Computed values

(101)-oriented CsHS surface (I4/m, No. 87), t$_{film}$ = 12.0 Å by GGA-PBEsol => VBM depth below vacuum 4.4 eV
(100)-oriented Mo$_2$RuTe$_4$ surface (P$\bar{1}$, No. 2), t$_{film}$ = 13.8 Å by HSE => VBM depth below vacuum 4.9 eV
ordered InTe$_{0.5}$Se$_{0.5}$, freestanding sheet by TM (remark: doubtful) => VBM depth below vacuum 5.8 eV
monoclinic BiMnS2Br (C2/m), (100) facet, 12.5 Å thick layer by HISS (remark: not the ground state) => VBM depth below vacuum 5.5 eV
Hf2SeTe3 (Pm), sheet, 1 layer by HISS => VBM depth below vacuum 5.3 eV
(100)-oriented CdHg$_2$S$_4$Zn surface (I$\bar{4}$2m, No. 121), t$_{film}$ = 14.3 Å by DFT-LDA => VBM depth below vacuum 6.2 eV
(110)-oriented BaO$_3$Ti surface (C2/c, No. 15), t$_{film}$ = 15.1 Å by HISS+SOC => VBM depth below vacuum 7.1 eV
Pb5SSe2Te2 (C2/m), (010) surface, 4.4 Å film by HSE => VBM depth below vacuum 5.0 eV
(10$\bar{1}$0)-oriented BaFeH$_8$Mg$_2$ surface (P$\bar{3}$m1, No. 164), t$_{film}$ = 3.9 Å by MS2 => VBM depth below vacuum 4.0 eV
BaZnTiSe4 (P4/nbm), (100) surface, 16.3 Å film by HISS => VBM depth below vacuum 6.7 eV
(010)-oriented ordered Mg$_{0.5}$Hg$_{0.5}$S surface (Pna2$_1$, No. 33), t$_{film}$ = 12.2 Å by AM05 => VBM depth below vacuum 6.0 eV
VCoNi2Si5 (Imm2), (010) surface, 3.8 Å film by HSE => VBM depth below vacuum 4.6 eV